With DFT-PBEsol, we obtain for a Sb substitutional on Mg (Sb(Mg)) (site 1 of 2) in orthorhombic Mg3ZnO4 [#65] (under -1% of biaxial strain in the (001) plane ({110} on the underlying cubic axes), 16.7% Sb) a unit cell dimension a of 5.911 Å, a unit cell dimension b of 8.366 Å, a unit cell dimension c of 3.297 Å, an average of the 6 shortest interatomic distances from the doping site of 2.319 Å and a relative change in volume per atom of 9.586 %. Calculations on cubic Cu8O2SeS [#216] with DFT-PBEsol yield an atomic volume of 16.3 Å³/atom. Calculations on the (10-10) facet of hexagonal W2AlN [#194] (12.3 Å film) with DFT (r2SCAN) yield an electron work function of 4.49 eV. Calculations on an As substitutional on Se (As(Se)) (site 2 of 4) in monoclinic Cd2SSe [#6] (1 in 8) with DFT (r2SCAN) (remark: doubtful: it includes the strain energy of another functional's geometry) yield a ΔE_sub of 2.27 eV. Calculations on P substituting for C in Ca2Si3C [R32] (1 in 4) with DFT-PBEsol yield a mean density of states in a window of roughly ±0.4 eV centred on E_F of 0.318 states/eV per atom. Calculations on orthorhombic PdNi [#59] with EAM (force field) yield a G_VRH of 43.74 GPa, an isotropic Young's modulus in the Voigt–Reuss–Hill (VRH) scheme of 120.1 GPa, a Poisson's ratio (Voigt–Reuss–Hill average) of 0.373, a longitudinal wave speed c_L in a polycrystal of 4.551 km/s, a v_t (polycrystal) of 2.048 km/s and an elastic-constant Debye temperature T_D of 291.4 K. With PBE+D4, we obtain for the (010) surface of FeB-type LaSi [Pnma] (4.0 Å film) an electron affinity (EA) of 2.31 eV. Calculations on CoCu3 [C2/c] with DFT-PBEsol yield an atomic volume of 11.1 Å³/atom.